Crystal, Space group, Case, Functional, Remark, Result
gaseous CF2, -, -, ωB97M-V//PBE0-D3(BJ), -, spin multiplicity of the ground state 1
bulk tetragonal (P42/nmc) Hf0.5Zr0.5O2, -, -, r2SCAN+rVV10, not checked against measurements, volume per cation 33.19 Å³; E − E(bulk monoclinic P21/c) 94.9 meV per cation
SiO2 on Si0.75Ge0.25(001) strained to the silicon lattice, -, "Si dangling bond (backed by two Si and one Ge, a model of the Pb1 centre) near the interface, 1.0 Å into the Si0.75Ge0.25 from interface 1, total charge 0, reaction: Si• + H2O → Si-OH + H", HSE06 + transition-state theory with a kT/h prefactor, "one path at one site in one model; the released atom ends up bonded, not free; not checked against measurements", "common logarithm of the forward rate coefficient in s⁻¹, with zero-point correction, at 125 °C -10.6; common logarithm of the forward rate coefficient in s⁻¹, with zero-point correction, at 400 °C -0.8; log10 of the ZPE-corrected reverse rate constant in s⁻¹ at 125 °C -10.4; log10 of the ZPE-corrected reverse rate constant in s⁻¹ at 400 °C -0.7"
"aqueous conversion of [La(HO2)(H2O)7]²⁺ (distorted capped square antiprismatic, singlet, ligand bound by 1 O and 1 OH, protonated at coordinated O) to [La(HO2)(H2O)5]²⁺ (capped trigonal prismatic, singlet, ligand bound by 1 O and 1 OH, protonated at coordinated O)", -, "balanced by liquid water; ligand, in any protonation state: peroxide", ωB97M-V/SMD//B3LYP-D4 with no outer waters, not checked against measurements, standard Gibbs energy difference (products − reactants) at 25 °C 7.9 kJ mol⁻¹
aluminum nitride, -, "point defect La_Al, neutral defect, directionally averaged", HSE06 (partly with r2SCAN force constants) + T-matrix and Boltzmann transport, "the same calculation in r2SCAN missed its lab check; from a small supercell, whose images affect the defect strongly", "300 K lattice thermal conductivity at a defect density of 1E17 cm-3 336 W/mK; lattice thermal conductivity (LTC) with 1 × 10^18 defects/cm^3 at T = 300 K 314 W/mK; κL at 300 K with 1 × 10¹⁹ defects/cm³ 241 W/mK; κph (T = 300 K, N_def = 1 × 10²⁰ cm⁻³) 107 W/mK; lattice thermal conductivity at 300 K for a defect concentration of 1 × 10²¹ cm⁻³ 27.4 W/mK"
Nb5Pd4As4, "I4/m, tetragonal", after r2SCAN structural relaxation, r2SCAN + Boltzmann transport with a constant mean free path, this method missed its lab check, 1/(e·abs(mean RH)) at 295 K 1.65 ×10²² cm⁻³; carrier Hall mobility normalised to a mean free path of 1 nm at 295 K 1.46 cm² V⁻¹ s⁻¹
amorphous SiCN:H with a hydrogen content of 39 at.% (simulation cell Si36N22C28H54), -, "reaction Si-H + NH3 → Si-NH2 + H2 of one molecule with one Si-H bond, one 1.5 Å bond chosen for a low-energy saddle point, first coordination shell 2 H + 1 N + 1 C around the attacked Si and 1 Si around the leaving H", PBE0-D3(BJ) on r2SCAN+rVV10 geometries, "barely checked against measurements; the glass is a bond-switching model; probably about 0.2 eV too low, to judge by coupled cluster on molecules; the highest of 2 saddles", relative TS energy ΔETS (w.r.t. the gas-phase reactant and guest-free glass) 0.83 eV; transition-state energy above the molecule's lowest state beside the bond 1.21 eV
amorphous gallium zinc oxide with an atomic Ga:Zn ratio of 5:1, -, "O atom (of a hydroxyl; neighbours Ga at 1.88 Å (which has 4 O), Ga at 1.99 Å (5 O); H at 0.974 Å; 0.97 Å from the defect) at an O vacancy holding two H (charge +2; as one H on metal and a hydroxyl; the missing O was bonded to 3 Ga; nearest metals Ga at 1.8 Å, Ga at 1.9 Å, Ga at 2.2 Å, Ga at 3.4 Å and Ga at 3.7 Å)", LAK on r2SCAN geometries, such values missed their lab check; a learned potential made the glass, ¹⁷O quadrupole coupling C_Q (eQV_zz/h) -6.66 MHz; quadrupolar asymmetry 0.56
SiH3OC(CH3)(CHC(CH3)(O)) on the Co/Si-terminated CoSi2(110) surface, -, -, detailed balance with unit sticking on optB88-vdW//rev-vdW-DF2, "the same calculation in rev-vdW-DF2 missed its lab check on binding energies; a lower, chelated state may have been missed; some starts fell apart, so it may be short-lived", log₁₀ of the desorption rate coefficient in s⁻¹ at 200 °C -0.9; log₁₀ of the desorption rate coefficient in s⁻¹ at 300 °C 2.6; log₁₀ of the desorption rate coefficient in s⁻¹ at 400 °C 5.0
dimolybdenum carbide, "Pbcn, orthorhombic", point defect Cu_C, r2SCAN, not checked against measurements, "E_sol(Cu), μ_Cu = E_bulk(Cu), μC = E(diamond) 4.53 eV"
gaseous AuCl(CNMe), -, name: chloro(methyl isocyanide)gold, ωB97X-D3(BJ), -, ZPE 1.342 eV; minimum harmonic frequency ω_min 57 cm-1; maximum harmonic wavenumber ν̃_max 3181 cm-1
"SiI on Ni-terminated δ-Ni2Si(100), indexed with b < a < c", -, -, RPBE//rev-vdW-DF2, the same calculation in rev-vdW-DF2 missed its lab check; a bond is so stretched that an adsorbate may be little more than its pieces, "ΔE_form with SiH4, HI and H2 gases as the energy reference -1.35 eV"
single Mo atom adsorbed on the Ru(0001) surface at 1/4 ML Cl coverage, -, -, PBEsol, the same calculation in r2SCAN+rVV10 missed its lab check on metal adatoms; the added element's arrangement is assumed, ΔE_ads from the free atom (negative = exothermic) -6.484 eV
unsupported 6-cation-layer HfO2 (100) slab cleaved from the antipolar Pbca phase, -, "Miller indices referred to a 10.0 × 5.2 × 5.0 Å cell, under +1.5% biaxial strain, clean surfaces", r2SCAN+rVV10, not checked against measurements; it may have no barrier to the lower form; only metastable, "effective coordination number (ECoN) of cation layer 1, counted from the surface (average of the two surfaces) 5.3; effective coordination number (ECoN) of cation layer 2, counted from the surface (average of the two surfaces) 6.8; effective coordination number (ECoN) of cation layer 3, counted from the surface (average of the two surfaces) 6.9"
zinc(II) oxide, -, "point defect Fe_Zn, charge +1, spin 5/2, about C3v symmetry, nucleus: O with 4 Zn at 1.96 to 1.98 Å, 4.95 Å from the atom with the most spin, mean of 9 alike", DD-PBE0 on HSE06 geometries, -, ¹⁷O hyperfine coupling (Axx + Ayy + Azz)/3 -0.29 MHz; A_dip(¹⁷O) (A∥ = A_iso + 2A_dip) -0.18 MHz; quadrupolar coupling constant χ of oxygen-17 -0.31 MHz; net spin within the atom's Voronoi cell 0.003 electrons
reactant adduct in the vapor-phase protolysis step PtCl2(CO)2 + CH3OH → Pt(CH3O)Cl(CO)2 + HCl, -, in the singlet electronic state, ωB97X-D3(BJ), -, Pt–Cl separation for the bond that undergoes scission in the reaction 2.30 Å; Mayer bond order of the Pt–Cl bond broken in the reaction 0.77; H–O separation for the bond that undergoes scission in the reaction 0.97 Å; Mayer bond order of the H–O bond broken in the reaction 0.95; Pt–O distance (bond formed in the reaction) 3.26 Å; platinum-oxygen bond order from Mayer analysis for the bond that the reaction forms 0.05